DFT results

compound & space group & system & theory & net Bader charge on Sc in the ground state [e] \\
\hline
monoclinic HfO2 & P21/c & Sc on Hf's site next to Ti on Hf's site, charge -1, atom: Sc with 7 O at 2.06 to 2.31 Å, part of the defect & r2SCAN & 2.11 \\